Calculated properties

HSE06 run on MoSeTe3W (space group P-6m2), Nb incorporated on the W sublattice (Nb(W)) (next to 6 Te), 1/6 substitution (remark: doubtful: it includes the strain energy of another functional's geometry) finished: substitution energy E_sub = -1.08 eV
PET-OMat-S (machine-learned potential) run on SrZn5 (space group P6/mmm), Al substituting for Zn (6-fold site), 1 in 30 finished: substitution energy E_sub = 0.14 eV
HSE06 run on Bi2Ni3Se2 (space group I2_13), S incorporated on the Se sublattice (S(Se)), 1/8 substitution (remark: doubtful: it includes the strain energy of another functional's geometry) finished: substitution energy E_sub = -0.24 eV
PET-OMat-S (machine-learned potential) run on Ta3V7Ge6 (space group P-62m), C substituting for Ge (next to 2 Ge, 2 Ta and 7 V), 1 in 12 finished: substitution energy E_sub = 1.55 eV
BEEF-vdW run on RbAlPH (space group P63mc), As substituting for P, 1 in 18 (remark: doubtful: it includes the strain energy of another functional's geometry) finished: substitution energy E_sub = 0.19 eV
PBEsol run on Na3NiF6 (space group P21/c), O substituting for F (site 2 of 3), 1 in 24 finished: substitution energy E_sub = 2.91 eV
r²SCAN run on HfTiNb6 (space group Cmmm), W substituting for Nb (next to 2 Hf, 10 Nb and 2 Ti), 1 in 24 finished: substitution energy E_sub = 0.02 eV
PET-OMat-S (machine-learned potential) run on Ba2CaBiO6 (space group R-3), Cd substituting for Ca, 1 in 4 finished: substitution energy E_sub = 4.16 eV